First-principles data

At the LAK on r2SCAN geometries level, a Zn atom (bonded to 4 O at 1.95 to 2.02 Å) in amorphous InGaZnO4 (cooled at 270 K/ps) (defect-free, quenched sample 3) (remark: such values missed their lab check; a learned potential made the glass) shows a zinc-67 quadrupolar coupling C_Q of -21.5 MHz.